Simulation summary

Task: estimate the r2SCAN+rVV10 result for a single Mo adatom on the Ru(0001) surface alloy with 25 at.% Ta in the outermost layer (remark: the added element's arrangement is assumed).
Answer: shortest distance to an Ru atom at the transition state of the lowest-barrier hop 2.19 Å, Δz from the clean surface's topmost atom, at the saddle point of the hop with the lowest activation energy 1.77 Å, Bader charge at the transition state for the most favourable hop 0.24 e and magnitude of the adatom's Hirshfeld spin moment at the transition state of the lowest-barrier hop 0.00 μB